Computed values

Task: estimate the DFT (r2SCAN) result for La3S5 (P63/mcm).
Answer: unscreened plasma energy of the conduction electrons 2.94 eV, minimum unscreened plasma energy over polarizations 0.16 eV, lowest-energy plasmon 1.78 eV, interband transition threshold 2.27 eV, width of the transparency window above the plasmon 0.49 eV and solar absorptance αs (opaque) 67 %

Task: estimate the DFT (r2SCAN) result for BaCuGa (P213).
Answer: unscreened plasma energy of the conduction electrons 1.72 eV, lowest-energy plasmon 10.32 eV, −ε′/ε″ (633 nm) 0.16, solar absorptance αs (opaque) 44 %, T_vis of a 10 nm film 25 % and average imaginary part of the interband relative permittivity (800–2500 nm) 32

Q: What does DFT (r2SCAN) give for Mg5AgAu4 (P4/mmm)?
A: The unscreened plasma energy of the conduction electrons is 8.30 eV, the minimum unscreened plasma energy over polarizations is 8.19 eV, the lowest-energy plasmon is 7.71 eV, the −ε′/ε″ (633 nm) is 1.9, the solar absorptance αs (opaque) is 14 % and the T_vis of a 10 nm film is 23 %.

Q: What does DFT (r2SCAN) give for Au2Zn8In (C2/m)?
A: The unscreened plasma energy of the conduction electrons is 6.65 eV, the minimum unscreened plasma energy over polarizations is 5.40 eV, the lowest-energy plasmon is 10.50 eV, the −ε′/ε″ (633 nm) is 0.89, the solar absorptance αs (opaque) is 21 % and the T_vis of a 10 nm film is 13 %.

Q: What does DFT (r2SCAN) give for ordered Zr3In0.5Al0.5 (P4/mmm)?
A: The unscreened plasma energy of the conduction electrons is 3.38 eV, the minimum unscreened plasma energy over polarizations is 3.29 eV, the lowest-energy plasmon is 15.85 eV, the solar absorptance αs (opaque) is 38 %, the T_vis of a 10 nm film is 20 % and the width of the hyperbolic frequency range is 0.00 eV.

Q: What does DFT (r2SCAN) give for MgHf4Ir5 (P4/mmm)?
A: The unscreened plasma energy of the conduction electrons is 5.39 eV, the minimum unscreened plasma energy over polarizations is 1.38 eV, the lowest-energy plasmon is 16.12 eV, the −ε′/ε″ (633 nm) is 0.11, the solar absorptance αs (opaque) is 41 % and the T_vis of a 10 nm film is 35 %.

Task: estimate the DFT (r2SCAN) result for Ca7Ag3N2 (Cmmm).
Answer: unscreened plasma energy of the conduction electrons 3.22 eV, minimum unscreened plasma energy over polarizations 2.09 eV, lowest-energy plasmon 9.71 eV, solar absorptance αs (opaque) 51 %, T_vis of a 10 nm film 49 % and width of the hyperbolic frequency range 0.00 eV

Q: What does DFT (r2SCAN) give for Fe6GaGe (P4/mmm)?
A: The unscreened plasma energy of the conduction electrons is 5.77 eV, the minimum unscreened plasma energy over polarizations is 5.34 eV, the lowest-energy plasmon is 18.56 eV, the solar absorptance αs (opaque) is 39 %, the T_vis of a 10 nm film is 24 % and the width of the hyperbolic frequency range is 0.00 eV.

Task: estimate the DFT (r2SCAN) result for LaAg8In3 (P3m1).
Answer: unscreened plasma energy of the conduction electrons 3.48 eV, lowest-energy plasmon 9.61 eV, −ε′/ε″ (633 nm) 1.0, solar absorptance αs (opaque) 25 %, T_vis of a 10 nm film 24 % and width of the hyperbolic frequency range 0.00 eV

Task: estimate the DFT (r2SCAN) result for Nb4SiC2As (P-6m2).
Answer: unscreened plasma energy of the conduction electrons 4.09 eV, minimum unscreened plasma energy over polarizations 3.90 eV, lowest-energy plasmon 20.62 eV, −ε′/ε″ (633 nm) 0.08, solar absorptance αs (opaque) 43 % and T_vis of a 10 nm film 24 %

Task: estimate the DFT (r2SCAN) result for ZrNb2Mo2 (Cmcm).
Answer: unscreened plasma energy of the conduction electrons 6.21 eV, minimum unscreened plasma energy over polarizations 5.44 eV, lowest-energy plasmon 11.39 eV, −ε′/ε″ (633 nm) 0.17, solar absorptance αs (opaque) 33 % and T_vis of a 10 nm film 18 %

Task: estimate the DFT (r2SCAN) result for MgIrB (P-6m2).
Answer: unscreened plasma energy of the conduction electrons 7.02 eV, minimum unscreened plasma energy over polarizations 6.61 eV, lowest-energy plasmon 2.20 eV, interband transition threshold 0.48 eV, width of the transparency window above the plasmon 0.00 eV and −ε′/ε″ (633 nm) 1.6

Task: estimate the DFT (r2SCAN) result for Fe6CoSi (P4/mmm).
Answer: unscreened plasma energy of the conduction electrons 5.18 eV, minimum unscreened plasma energy over polarizations 4.97 eV, lowest-energy plasmon 17.64 eV, −ε′/ε″ (633 nm) 0.08, solar absorptance αs (opaque) 37 % and T_vis of a 10 nm film 21 %

Task: estimate the DFT (r2SCAN) result for CaPt2Zn3 (Cmcm).
Answer: unscreened plasma energy of the conduction electrons 3.96 eV, minimum unscreened plasma energy over polarizations 2.93 eV, lowest-energy plasmon 10.85 eV, −ε′/ε″ (633 nm) 0.42, solar absorptance αs (opaque) 38 % and T_vis of a 10 nm film 39 %

Task: estimate the DFT (r2SCAN) result for Y3NiPt2Sn3 (P-62m).
Answer: unscreened plasma energy of the conduction electrons 3.02 eV, minimum unscreened plasma energy over polarizations 2.44 eV, lowest-energy plasmon 14.74 eV, solar absorptance αs (opaque) 46 %, T_vis of a 10 nm film 27 % and width of the hyperbolic frequency range 0.00 eV

Q: What does DFT (r2SCAN) give for La2Ag3Au (Pmm2)?
A: The unscreened plasma energy of the conduction electrons is 4.27 eV, the minimum unscreened plasma energy over polarizations is 3.72 eV, the lowest-energy plasmon is 10.52 eV, the −ε′/ε″ (633 nm) is 0.97, the solar absorptance αs (opaque) is 34 % and the T_vis of a 10 nm film is 41 %.

Task: estimate the DFT (r2SCAN) result for Ta2Ru5SiB2 (P4/mbm).
Answer: unscreened plasma energy of the conduction electrons 3.30 eV, minimum unscreened plasma energy over polarizations 1.80 eV, solar absorptance αs (opaque) 49 %, T_vis of a 10 nm film 17 %, width of the hyperbolic frequency range 0.00 eV and average imaginary part of the interband relative permittivity (800–2500 nm) 13

Task: estimate the r²SCAN+rVV10 result for Ba2AgBi3 (Pmm2).
Answer: unscreened plasma energy of the conduction electrons 2.50 eV, minimum unscreened plasma energy over polarizations 2.10 eV, lowest-energy plasmon 9.99 eV, solar absorptance αs (opaque) 55 %, T_vis of a 10 nm film 28 % and width of the hyperbolic frequency range 0.29 eV

Q: What does r²SCAN+U give for K2CuCoF6 (P4/mmm)?
A: The unscreened plasma energy of the conduction electrons is 1.49 eV, the minimum unscreened plasma energy over polarizations is 0.20 eV, the lowest-energy plasmon is 1.41 eV, the width of the transparency window above the plasmon is 7.61 eV, the solar absorptance αs (opaque) is 81 % and the T_vis of a 10 nm film is 92 %.

Q: What does DFT (r2SCAN) give for ScMg3Pt3 (Cmmm)?
A: The unscreened plasma energy of the conduction electrons is 4.47 eV, the minimum unscreened plasma energy over polarizations is 3.31 eV, the lowest-energy plasmon is 8.94 eV, the −ε′/ε″ (633 nm) is 0.66, the solar absorptance αs (opaque) is 35 % and the T_vis of a 10 nm film is 36 %.

Task: estimate the DFT (r2SCAN) result for Pd8SnP2 (C2/m).
Answer: unscreened plasma energy of the conduction electrons 4.05 eV, minimum unscreened plasma energy over polarizations 3.55 eV, lowest-energy plasmon 17.35 eV, −ε′/ε″ (633 nm) 0.24, solar absorptance αs (opaque) 40 % and T_vis of a 10 nm film 29 %

Task: estimate the DFT (r2SCAN) result for BaPtAl (Pnma).
Answer: unscreened plasma energy of the conduction electrons 2.95 eV, minimum unscreened plasma energy over polarizations 2.39 eV, lowest-energy plasmon 9.86 eV, −ε′/ε″ (633 nm) 0.40, solar absorptance αs (opaque) 41 % and T_vis of a 10 nm film 34 %

Task: estimate the DFT (r2SCAN) result for MgZrRhIr (F-43m).
Answer: unscreened plasma energy of the conduction electrons 2.73 eV, lowest-energy plasmon 13.94 eV, −ε′/ε″ (633 nm) 0.25, solar absorptance αs (opaque) 40 %, T_vis of a 10 nm film 34 % and average imaginary part of the interband relative permittivity (800–2500 nm) 58

Q: What does DFT (r2SCAN) give for Sc2CoZn (Fm-3m)?
A: The unscreened plasma energy of the conduction electrons is 4.65 eV, the lowest-energy plasmon is 13.64 eV, the solar absorptance αs (opaque) is 47 %, the T_vis of a 10 nm film is 31 % and the average imaginary part of the interband relative permittivity (800–2500 nm) is 18.

Task: estimate the DFT (r2SCAN) result for Y2CoZnC (P4/mmm).
Answer: unscreened plasma energy of the conduction electrons 3.16 eV, minimum unscreened plasma energy over polarizations 2.95 eV, lowest-energy plasmon 14.55 eV, solar absorptance αs (opaque) 48 %, T_vis of a 10 nm film 26 % and width of the hyperbolic frequency range 0.00 eV

Task: estimate the DFT (r2SCAN) result for BaMg2Zn2 (I4/mmm).
Answer: unscreened plasma energy of the conduction electrons 5.48 eV, minimum unscreened plasma energy over polarizations 5.12 eV, lowest-energy plasmon 9.97 eV, −ε′/ε″ (633 nm) 0.73, solar absorptance αs (opaque) 29 % and T_vis of a 10 nm film 32 %

Q: What does r²SCAN+rVV10 give for La6Ru2PdBr3 (C2/m)?
A: The unscreened plasma energy of the conduction electrons is 2.36 eV, the minimum unscreened plasma energy over polarizations is 0.77 eV, the lowest-energy plasmon is 10.42 eV, the solar absorptance αs (opaque) is 58 %, the T_vis of a 10 nm film is 40 % and the width of the hyperbolic frequency range is 0.01 eV.

Task: estimate the DFT (r2SCAN) result for YbPdTl (P-62m).
Answer: unscreened plasma energy of the conduction electrons 3.25 eV, lowest-energy plasmon 11.14 eV, −ε′/ε″ (633 nm) 0.75, solar absorptance αs (opaque) 36 %, T_vis of a 10 nm film 34 % and width of the hyperbolic frequency range 0.00 eV

Task: estimate the DFT (r2SCAN) result for La2PdZn4Al3 (P-4m2).
Answer: unscreened plasma energy of the conduction electrons 4.16 eV, minimum unscreened plasma energy over polarizations 4.02 eV, lowest-energy plasmon 12.74 eV, −ε′/ε″ (633 nm) 0.28, solar absorptance αs (opaque) 38 % and T_vis of a 10 nm film 24 %

Q: What does DFT (r2SCAN) give for Ca5Rh19P12 (P-62m)?
A: The unscreened plasma energy of the conduction electrons is 1.40 eV, the minimum unscreened plasma energy over polarizations is 0.94 eV, the solar absorptance αs (opaque) is 47 %, the T_vis of a 10 nm film is 22 % and the average imaginary part of the interband relative permittivity (800–2500 nm) is 33.

Task: estimate the DFT (r2SCAN) result for ScPtIn (P-62m).
Answer: unscreened plasma energy of the conduction electrons 3.79 eV, minimum unscreened plasma energy over polarizations 3.05 eV, lowest-energy plasmon 11.97 eV, solar absorptance αs (opaque) 46 %, T_vis of a 10 nm film 22 % and width of the hyperbolic frequency range 0.00 eV

Q: What does DFT (r2SCAN) give for Ti3Al5 (I4/mmm)?
A: The unscreened plasma energy of the conduction electrons is 3.78 eV, the minimum unscreened plasma energy over polarizations is 2.97 eV, the lowest-energy plasmon is 16.92 eV, the −ε′/ε″ (633 nm) is 0.05, the solar absorptance αs (opaque) is 43 % and the T_vis of a 10 nm film is 21 %.